Simulation summary

crystal; symmetry; functional; frequency of the lowest Γ-point optical mode (negative values denote imaginary frequencies) [cm⁻¹]; e-ph resistivity at 300 K (I ∥ ab) [μΩ·cm]; phonon contribution to the c-axis resistivity at 300 K [μΩ·cm]; electron-phonon coupling strength λ; electron mean free path at 300 K [nm]
TiW2; I4/mmm; DFT-PBEsol; 157.0; 9.703; 21.59; 0.562; 6.858